We ran PBEsol on r2SCAN+rVV10 geometries on free-standing α-Al<sub>2</sub>O<sub>3</sub> in the corundum structure (R-3c, (11-20) slab, thickness = 6 cation layers) (indexing cell 4.8 Å × 4.8 Å × 13.0 Å, H<sub>2</sub>O uptake of 5 per 36 Å² per side) (remark: not checked against measurements) and found that its total energy referenced to the bulk alpha phase (corundum structure, R-3c) and isolated H<sub>2</sub>O molecules (T = 0 K) is -157.0 meV per cation.